Simulation summary

tetragonal Cr<sub>8</sub>Rh in I4/mmm, (101) surface, 5.4 Å film by r2SCAN+rVV10 -> surface energy 3.66 J/m2
ScAsSe in Pnma, (001) surface, 13.6 Å film by r²SCAN -> surface energy 0.66 J/m2